Compound; Case; Theory; Remark; ETS relative to the gas-phase reactant [eV]
elementary step CH3CH(CH3)OH* → CH3CH(CH3)O* + H* on Cl-covered Ru(0001) with 5.9 preadsorbed Cl atoms per nm²; 1.02 nm² cell; rev-vdW-DF2; "this method missed its lab check on clean surfaces' barriers; any barrier to entering the layer is left out"; 0.00